compound	case	functional	remark	O 1s binding energy shift in the initial-state approximation, relative to the O mean in the pristine film [eV]	change in the atom's initial-state O 1s binding energy on introducing the defect [eV]
melt-quenched amorphous InGaZnO4 (quench rate 270 K/ps)	O atom (bonded to 2 In and 1 Ga; 3.72 Å from the defect) at an O vacancy holding one H (charge +1; as H on metal; the missing O was bonded to 1 In, 1 Ga and 1 Zn; nearest metals Ga at 2.0 Å, In at 2.1 Å, Zn at 2.7 Å, In at 3.1 Å and Ga at 3.4 Å)	r²SCAN	not checked against measurements; a learned potential made the glass; without the cell's charged background, about 0.2 eV higher per unit of positive charge; with the core hole its sign may differ	-0.10	0.09